Computed values

AcZn2PAsN3 [Cm] / HSE06 / calculated energy band gap 1.9 eV